Calculated properties

formula & symmetry & method & N K-edge linear dichroism [Mb] & BSE core-exciton binding energy of the first N K-edge peak [eV] \\
\hline
ZnAlNOF6 & C2/m & BSE on r²SCAN & 25.26 & 8.2 \\